Calculated properties

Within r²SCAN+D4, NO3I in P21 is found to have a formation energy per atom of -0.1 eV/atom.
Within r²SCAN+U, Cs3MnO2(SeO3) in P-1 is found to have a formation energy per atom of -1.6 eV/atom.
Within r²SCAN+rVV10, Ca4PbO5 in P2_1/m (ISPIN = 1) is found to have a formation energy per atom of -2.8 eV/atom.
UTaN3 in Cmcm was studied in r²SCAN, where its formation energy per atom equals -1.5 eV/atom.